DFT results

compound & symmetry & case & functional & remark & result \\
\hline
La$_{3}$ONS$_{2}$ & C2/m, monoclinic & F at the S position, 4i, frac. coords. 0.37 0 0.52, growth conditions minimizing the defect's E$_{form}$ & r2SCAN with HSE06 band edges & further charges may be stable & ΔE$_{f}$(q = +1) with the Fermi energy at the VBM -1.74 eV \\
scheelite-type KTcO$_{4}$ & - & N at the O position, in the growth environment that most promotes this defect & r2SCAN with HSE06 band edges & - & ΔE$_{f}$(q = +2) with the Fermi energy at the VBM -0.29 eV \\
Bi$_{4}$Ti$_{3}$O$_{12}$ & Pc, monoclinic & Pb at the Bi position, 2a position (0.45, 0.25, 0.74), optimal growth conditions for forming this defect & r2SCAN with HSE06 band edges & - & ΔE$_{f}$(q = +1) with the Fermi energy at the VBM -0.32 eV \\
Ba3In2O6 & I4/mmm & Cl on O's site, site 4e at 0 0 0.3, in the growth that favours it most & r2SCAN with HSE06 band edges & further charges may be stable & ΔE$_{f}$(q = +1) with the Fermi energy at the VBM -0.55 eV; ΔE$_{f}$(q = 0) with the Fermi energy at the VBM 1.54 eV \\
Mg$_{2}$HfO$_{4}$ & C2/m, monoclinic & Mn at the Hf position, in the growth environment that most promotes this defect & r2SCAN with HSE06 band edges & further charges may be stable & ΔE$_{f}$(q = +3) with the Fermi energy at the VBM 1.86 eV; ΔE$_{f}$(q = +1) with the Fermi energy at the VBM 1.53 eV; ΔE$_{f}$(q = 0) with the Fermi energy at the VBM 1.27 eV; ΔE$_{f}$(q = -1) with the Fermi energy at the VBM 4.03 eV; ΔE$_{f}$(q = -2) with the Fermi energy at the VBM 8.14 eV \\
baddeleyite-type NbON & - & F at the O position, chemical potential limit: equilibrium with host decomposition phases & r2SCAN with HSE06 band edges & further charges may be stable & ΔE$_{f}$(q = +1) with the Fermi energy at the VBM -1.96 eV; ΔE$_{f}$(q = 0) with the Fermi energy at the VBM 0.79 eV \\
Sr$_{2}$Bi$_{2}$O$_{2}$Se$_{3}$ & C2/m, monoclinic & Eu at the Bi position, in the growth environment that most promotes this defect & r2SCAN with HSE06 band edges & - & ΔE$_{f}$(q = 0) with the Fermi energy at the VBM 0.69 eV \\
BaHfN$_{2}$ & P4/nmm, tetragonal & Nb at the Hf position, in the growth environment that most promotes this defect & r2SCAN with HSE06 band edges & further charges may be stable & ΔE$_{f}$(q = +1) with the Fermi energy at the VBM -1.65 eV; ΔE$_{f}$(q = 0) with the Fermi energy at the VBM 0.51 eV; ΔE$_{f}$(q = -1) with the Fermi energy at the VBM 3.28 eV \\
rock-salt BaO & Fm-3m & Na on Ba's site, in the growth that favours it most & r2SCAN with HSE06 band edges & - & ΔE$_{f}$(q = +1) with the Fermi energy at the VBM 1.06 eV; ΔE$_{f}$(q = 0) with the Fermi energy at the VBM 1.20 eV; ΔE$_{f}$(q = -1) with the Fermi energy at the VBM 1.55 eV \\
La2Ti2SiO9 & C2/m & Ti on La's site, site 4i at 0.11 0 0.69, in the growth that favours it most & r2SCAN with HSE06 band edges & further charges may be stable & ΔE$_{f}$(q = +1) with the Fermi energy at the VBM -2.35 eV \\
Sc6WO12 & R-3 & Sc on W's site, in the growth that favours it most & r2SCAN with HSE06 band edges & - & ΔE$_{f}$(q = +1) with the Fermi energy at the VBM 4.09 eV; ΔE$_{f}$(q = 0) with the Fermi energy at the VBM 5.19 eV; ΔE$_{f}$(q = -3) with the Fermi energy at the VBM 8.83 eV \\
AgGeSbO$_{5}$ & C2/c, monoclinic & Sb antisite on the Ge site, in the growth environment that most promotes this defect & r2SCAN with HSE06 band edges & further charges may be stable & ΔE$_{f}$(q = +1) with the Fermi energy at the VBM -0.33 eV; ΔE$_{f}$(q = -1) with the Fermi energy at the VBM 3.73 eV \\
Ca2Zr3O8 & C2/m & N on O's site, site 4i at 0.1 0 0.41, in the growth that favours it most & r2SCAN with HSE06 band edges & - & ΔE$_{f}$(q = +2) with the Fermi energy at the VBM -0.02 eV \\
MgTi2O2(PO4)2 & P21/c & V on Mg's site, in the growth that favours it most & r2SCAN with HSE06 band edges & further charges may be stable & ΔE$_{f}$(q = +3) with the Fermi energy at the VBM -7.07 eV; ΔE$_{f}$(q = +2) with the Fermi energy at the VBM -5.94 eV; ΔE$_{f}$(q = +1) with the Fermi energy at the VBM -3.58 eV; ΔE$_{f}$(q = 0) with the Fermi energy at the VBM 0.02 eV \\
Sr$_{4}$Cu$_{2}$O$_{7}$ & P2$_{1}$/c, monoclinic & Cu interstitial, chemical potential limit: equilibrium with host decomposition phases & r2SCAN with HSE06 band edges & further charges may be stable & ΔE$_{f}$(q = +3) with the Fermi energy at the VBM 0.33 eV; ΔE$_{f}$(q = +2) with the Fermi energy at the VBM 0.82 eV \\
Pb$_{3}$ZrTi$_{2}$O$_{9}$ & Pmm2, orthorhombic & Eu at the Pb position, 1a position (0, 0, 0), optimal growth conditions for forming this defect & r2SCAN with HSE06 band edges & - & ΔE$_{f}$(q = 0) with the Fermi energy at the VBM 0.21 eV \\